{"formula": "HfGeSi", "sg": "F222", "xc": "PET-OMat-S (machine-learned potential)", "remark": "without LO-TO splitting", "highest zone-center phonon [cm-1]": 317}
{"formula": "orthorhombic BaI₂", "xc": "PBE", "remark": "without LO-TO splitting", "highest zone-center phonon [cm-1]": 98}
{"formula": "tetragonal Na₂Li₂SeTe", "sg": "P4mm", "xc": "PET-OMat-S (machine-learned potential)", "remark": "without LO-TO splitting", "highest zone-center phonon [cm-1]": 366}
{"formula": "orthorhombic Ru₂Co₂PdNi₃", "sg": "Pmm2", "xc": "PET-OMat-S (machine-learned potential)", "remark": "without LO-TO splitting", "highest zone-center phonon [cm-1]": 234}